Calculations on an O vacancy with added S near the interface of amorphous HfO2 on amorphous In2O3 (1.0 Å into the amorphous HfO2 from interface 1) with HISS (remark: one site in one model; a lower structure may be missing; not checked against measurements) yield a S binding energy at fixed charge state q = +2 (free-atom reference, positive = bound) of 3.00 eV, an E_b(S) at E_F = E_V of a-In₂O₃ (vs. free S atom, E_b > 0 means bound) of 5.95 eV, a sulfur binding energy (positive when bound, relative to the free atom) for a midgap Fermi level in amorphous In₂O₃ of 3.00 eV and a binding energy of S relative to a free S atom (positive if bound), Fermi level at the CBM of amorphous In₂O₃ of 4.44 eV.